First-principles data

We ran r2SCAN on Os2Ni9As (P4/mmm) and found that its formation enthalpy is 0.13 eV atom⁻¹.

When Ta3TiW2C3 (P3m1) is calculated with LDA (remark: doubtful: it includes the strain energy of another functional's geometry), the formation enthalpy is -0.49 eV atom⁻¹.